Calculated properties

Task: estimate the PBEsol result for Se(Te) in cobalt gold telluride Co₂AuTe₄ (I4₁/amd) (1 of 16 replaced).
Answer: substitutional energy -0.03 eV

Q: What does MS0 give for a two-dimensional crystal of SnVS₂Se₂ (P2/m) (thickness of 2 layers)?
A: The workfunction is 5.75 eV.

Task: estimate the r2SCAN result for the (110) surface of IrRhZnSn (F-43m) (8.8 Å film).
Answer: calculated band-gap energy 0.00 eV

Q: What does rigid-ion Morse (force field) give for Ruddlesden-Popper Sr3Fe2O6 (I4/mmm) (remark: not the ground state)?
A: The volume per atom is 13.9 Å³/atom.

Q: What does GAM give for Va(Au)⁰ in Nb-Ni-Au compound Nb₆NiAu (Pm-3) (simulation box of 32 atoms)?
A: The mean density of states in a window of roughly ±0.4 eV centred on EF is 1.212 states/eV per atom.

Task: estimate the PBEsol result for a (001) slab of molybdenum indium oxide MoInO₄ (P2₁/c) (3.6 Å thick layer) (remark: doubtful: differences from other cells or methods may come from unequal k-meshes, smearings or other settings).
Answer: maximum site-projected spin moment 0.461 Bohr magnetons

Task: estimate the r2SCAN result for the (100) surface of SrZn2AlSi (I4mm) (10.6 Å film).
Answer: mean density of states in a window of roughly ±0.2 eV centred on EF 0.278 states/eV per atom

Task: estimate the PET-MAD-S 1.6 (machine-learned potential) result for ordered PbS₀.₂₅Se₀.₇₅ (C2/m).
Answer: formation energy per atom -0.69 eV/atom

Q: What does PET-OMat-S (machine-learned potential) give for Pb(Ga) in Al₃GaP₂Sb₂ (Amm2) (1 of 4 replaced)?
A: The substitutional energy is 1.21 eV.

Q: What does OFR2 give for ZrTiSe4 (P2/m)?
A: The mean density of states in a window of roughly ±0.4 eV centred on EF is 0.223 states/eV per atom.

Q: What does AM05 give for a neutral H interstitial in Sr2Zn3Al4Si (P-4m2) (30-atom cell, from the pure elements) (remark: doubtful: it includes the strain energy of another functional's geometry)?
A: The energy of formation is 0.15 eV.

Task: estimate the PBEsol result for Te substituting for P in TaP (I41md) (1 in 18).
Answer: substitutional energy 2.74 eV